crystal; system; method; remark; result
bare Ru(0001); "reaction MoCl5 → MoCl4* + Cl* at a full inhibitor layer of (dimethylamino)trimethylsilane (bound by SiMe3(NMe2) → SiC5H14N* + ½ H2; 1.9 per nm²), less one molecule per cell,, 1.57 nm² cell, gas at 10 Pa"; transition-state theory on r2SCAN+rVV10; "not checked against measurements; with estimated vibrations"; "Arrhenius activation energy E_a with the adsorbed state as initial state, T = 400 °C 0.71 eV; log10 A (s⁻¹), reaction from the adsorbed state, 400 °C 13.2; log10 of the rate constant from the adsorbed state in s⁻¹ at 400 °C 7.9; lg(r_f / s⁻¹) per site, reverse reaction excluded, T = 400 °C 4.1"
a-Si3N4 with an areal density of 4.3 per nm² for NH2 and 4.3 per nm² for NH; "reaction N-H* + HfCp2Me2 → N-Hf(C5H5)2Me* + CH4 (HfCp2Me2 = bis(cyclopentadienyl)dimethylhafnium) at a full inhibitor layer of acetic acid (bound by AcOH + NH2* → C2H3O2* + NH3; 4.3 per nm²), A = 1.16 nm², P = 10 Pa"; transition-state theory on HSE06-D3(BJ)//r2SCAN+rVV10; "not checked against measurements; from a constrained structure, not a true saddle; its edge-sharing tetrahedra may be unusually reactive; one patch of a glass that a learned potential made; the slab has a lower form; with estimated vibrations"; "Arrhenius activation energy E_a with the adsorbed state as initial state, T = 250 °C 1.93 eV; log10 of the rate constant from the adsorbed state in s⁻¹ at 250 °C -7.7; log10 of the rate constant of the reverse reaction in s⁻¹ at 250 °C 8.7; log10 of the reactive sticking coefficient at 250 °C -17.9"